GAM predicts that tetragonal bismuth oxyselenide (space group I4/mmm) (uniaxially strained by +1% along [100], zero transverse strain) has a strain energy of 0.639 meV atom⁻¹ and a σ_uniaxial (tensile > 0) of 1.295 GPa.

r²SCAN+rVV10 predicts that rhombohedral GeAs2Te4 (space group R-3m) (uniaxially strained by -3.6% along [1-100], zero transverse strain) has a strain energy of 12.14 meV atom⁻¹ and a σ_uniaxial (tensile > 0) of -4.022 GPa.

PET-OMAD-S (machine-learned potential) gives herzenbergite (stannous sulfide) ((100)-plane biaxial strain: -1%) (remark: doubtful: it relaxed to a cell whose proportions differ from the given one's by over 8%) a strain energy of 1.315 meV atom⁻¹ and an average of the two in-plane principal stresses (tension taken as positive) of -0.846 GPa.

DFT-r2SCAN predicts that rhombohedral Mg2Zn3SSe4 (space group R3m) ((10-10)-plane biaxial strain: +1.6%) has a strain energy of 3.816 meV atom⁻¹ and an average of the two in-plane principal stresses (tension taken as positive) of 1.614 GPa.

DFT-r2SCAN predicts that WRh (space group Pmma) (-1.2% biaxial strain in the (010) plane) (remark: doubtful) has a strain energy of 9.074 meV atom⁻¹.

DFT-r2SCAN predicts that Rb2HfCl2I4 (space group C2/m) (-1% uniaxial strain along [100]) has a strain energy of 0.261 meV atom⁻¹ and a σ_uniaxial (tensile > 0) of -0.226 GPa.

optPBE-vdW gives chalcopyrite zinc tin diarsenide (space group I-42d) ((001)-plane biaxial strain: +1%) a strain energy of 1.140 meV atom⁻¹ and an average of the two in-plane principal stresses (tension taken as positive) of 0.731 GPa.

r²SCAN+D3(BJ)-ATM gives monoclinic scandium orthoniobate (space group C2/m) ((001)-plane biaxial strain: +0.8%) a strain energy of 1.960 meV atom⁻¹ and an average of the two in-plane principal stresses (tension taken as positive) of 2.836 GPa.

PET-MAD-S 1.6+D3(BJ) (machine-learned potential) predicts that monoclinic Mo2W2Se7S (space group Cm) (under uniaxial strain of -1.5% in the [001] direction) has a strain energy of 2.490 meV atom⁻¹ and a σ_uniaxial (tensile > 0) of -2.645 GPa.

DFT-r2SCAN gives tetragonal Rb5AuI4 (space group I4/mmm) ((001)-plane biaxial strain: +1%) a strain energy of 0.878 meV atom⁻¹ and an average of the two in-plane principal stresses (tension taken as positive) of 0.277 GPa.

vdW-DF3-opt1 predicts that SiSSe (space group C2/m) (-4.5% biaxial strain in the (001) plane, other dimensions held) (remark: doubtful: it relaxed to a cell whose proportions differ from the given one's by over 8%) has a strain energy of 28.11 meV atom⁻¹ and an average of the two in-plane principal stresses (tension taken as positive) of -4.321 GPa.

r²SCAN+D4 gives wurtz-stannite Ag2CdSiS4 ((010)-plane biaxial strain: +1.6%) a strain energy of 2.459 meV atom⁻¹ and an average of the two in-plane principal stresses (tension taken as positive) of 1.145 GPa.